Simulation summary

formula; case; functional; remark; surface-modification-induced change in vacuum level relative to the electrostatic potential at the slab center [eV]
germanium (110) surface, fully hydrogen-terminated with one H per top Ge atom, after adsorbing 4.4 H per nm²; 1.36 nm^2 surface supercell; RPBE//r²SCAN+rVV10; "a rebuilt layer, which a real surface needn't reach; r2SCAN+rVV10 missed its lab check on level shifts"; 0.03